Within r2SCAN meta-GGA, Ru at the Σ13 (510)[001] symmetric tilt grain boundary in bcc Mo (substituting on the most open Mo site, one solute atom per 0.76 nm²) (remark: this method missed its lab check) is found to have an energy of the segregated solute minus that of the solute on a substitutional site in bulk Mo of -0.24 eV.